DFT results

Q: What does r2SCAN give for an O atom (bonded to 2 In and 1 Ga at 1.87 to 2.12 Å) in low-density amorphous InGaZnO4 (4.75 g/cm³) (defect-free, melt-quenched sample 5) (remark: such values missed their lab check; a learned potential made the glass)?
A: The C_Q (e²qQ/h) of ¹⁷O is 5.18 MHz and the quadrupole asymmetry parameter η is 0.27.